[HSE] infinite-layer CaCuO₂, scandium-on-calcium substitution, substituted fraction x = 1/8: substitutional energy = -1.75 eV
[r2SCAN+SOC] orthorhombic Pd₂Pt₅Y (No. 55), copper-on-palladium substitution, substituted fraction x = 1/8 (remark: doubtful: it includes the strain energy of another functional's geometry): substitutional energy = 0.08 eV
[r²SCAN] tetragonal CaNi₄Sn₂ (No. 140), iron-on-nickel substitution, substituted fraction x = 1/16 (remark: doubtful): substitutional energy = 0.76 eV
[GGA-PBEsol] tetragonal AsCuLi₂S₄ (No. 121), oxygen-on-sulfur substitution, substituted fraction x = 1/20: substitutional energy = -1.76 eV
[BEEF-vdW] AlB2-type VB2 (P6/mmm), Hf substituting for V, 1 in 8: substitutional energy = -0.02 eV
[GGA-PBEsol] rhombohedral Al₂N₄ScY (No. 160), strontium-on-yttrium substitution, substituted fraction x = 1/4: substitutional energy = 3.86 eV
[r2SCAN+SOC] La5Y3Sb8 (R-3m), Hf substituting for Y, 1 in 6 (remark: doubtful: it includes the strain energy of another functional's geometry): substitutional energy = 1.85 eV
[GGA-PBEsol] rhombohedral Hf₂N₅VZr₂ (No. 166), boron-on-nitrogen substitution (next to 3 Hf and 3 Zr), substituted fraction x = 1/20 (remark: doubtful: the cells may differ in a second way, such as a distortion that only some of them made, so their differences needn't come from the stated change): substitutional energy = 2.43 eV
[GGA-PBEsol] monoclinic AlGa₃N₃P (No. 6), arsenic-on-nitrogen substitution (site 1 of 3), substituted fraction x = 1/12: substitutional energy = 2.18 eV
[GGA-PBEsol] tetragonal Al₄Fe₃Mn (No. 123), cobalt-on-iron substitution (site 2 of 2), substituted fraction x = 1/12: substitutional energy = -0.58 eV
[GGA-PBEsol] Nb5Si4 (P63/mcm), Ge substituting for Si (8-fold site), 1 in 16: substitutional energy = 0.63 eV
[HSE] InGa2P2As (Pmm2), Si substituting for As (next to 4 Ga), 1 in 4 (remark: doubtful: it includes the strain energy of another functional's geometry): substitutional energy = 2.03 eV
[HSE] stannite Cu2ZnGeS4 (I-42m), Ca substituting for Cu, 1 in 10 (remark: doubtful: it includes the strain energy of another functional's geometry): substitutional energy = -1.01 eV
[r²SCAN] BeZnGe2As4 (I-42m), Se substituting for As, 1 in 16 (remark: doubtful): substitutional energy = 0.02 eV
[r2SCAN+SOC] monoclinic As₄Ga₂Sr₃ (No. 12), cadmium-on-gallium substitution, substituted fraction x = 1/6: substitutional energy = 0.37 eV
[HSE] tetragonal AlPt₃ (No. 140), gallium-on-aluminum substitution, substituted fraction x = 1/8: substitutional energy = 0.99 eV